Formula & Symmetry & Case & Functional & Minimum optical phonon frequency ω$_{min}$ at the Γ point (imaginary modes negative) [cm-1] \\
\hline
C$_{12}$H$_{10}$N$_{2}$Te$_{2}$ & P1 & under an applied pressure of 3 GPa & r2SCAN+D3(BJ) & 54.75 \\
Bi$_{4}$Pt$_{4}$Ti$_{3}$ & I$\bar{4}$2m & - & PET-OMAD-S (machine-learned potential) & 59.90 \\
W$_{3}$CrC$_{2}$N$_{2}$ & P3m1 & - & DFT-HSE06 & 103.3 \\
IrPTe & Pmn2$_{1}$ & - & DFT-PBEsol & 100.6 \\
Zn$_{2}$Ni$_{2}$PtIrTi$_{2}$ & P$\bar{4}$m2 & - & PET-OMat-S (machine-learned potential) & -42.73 \\
PbInScCl$_{6}$ & P312 & - & DFT-r2SCAN & -30.28 \\
Ni$_{2}$Pt$_{2}$CoMo$_{3}$ & Pmmm & - & PET-OMat-S (machine-learned potential) & 77.62 \\
NbNi4Al & F-43m & - & DFT-PBEsol & -79.61 \\
Cu$_{2}$NiSc$_{2}$ & I4/mmm & - & DFT-HSE06 & 118.8 \\
C$_{8}$O$_{4}$Te$_{2}$ & Pnnm & +3% biaxial strain parallel to (001) & HSE06+D3 & 25.44 \\
LiCaSb$_{2}$ & I4/mmm & - & DFT-PBEsol & -68.90 \\
In4AlAs2Sb3 & Imm2 & - & SOGGA & 29.60 \\